Crystal	Symmetry	Theory	Result
ε-gallium monotelluride	-	r2SCAN+rVV10	average volume of gallium atoms by Bader partitioning 20.0 Å^3; average volume of tellurium atoms by Bader partitioning 40.7 Å^3
Ta$_2$IrGa$_3$	P6$_3$/mmc	r2SCAN meta-GGA	average volume of tantalum atoms by Bader partitioning 16.0 Å^3; average volume of iridium atoms by Bader partitioning 20.6 Å^3; average volume of gallium atoms by Bader partitioning 12.8 Å^3
SrPbMnCl6	P-31c	r2SCAN+U+rVV10	average volume of strontium atoms by Bader partitioning 18.9 Å^3; average volume of lead atoms by Bader partitioning 24.6 Å^3; average volume of manganese atoms by Bader partitioning 11.3 Å^3; average volume of chlorine atoms by Bader partitioning 32.9 Å^3
Rb2Mn(SeO4)2·6H2O	P21/c	r2SCAN+U	average volume of rubidium atoms by Bader partitioning 27.6 Å^3; average volume of manganese atoms by Bader partitioning 10.3 Å^3; average volume of hydrogen atoms by Bader partitioning 1.7 Å^3; average volume of selenium atoms by Bader partitioning 8.7 Å^3; average volume of oxygen atoms by Bader partitioning 18.5 Å^3